We ran DFT-PBEsol on Sc2Y2As2BiSb (Pm) and found that its energy of mixing ΔE_mix (reference states: ScYAsSb and ScYAsBi, both in space group R3m) is 1.577 meV/atom.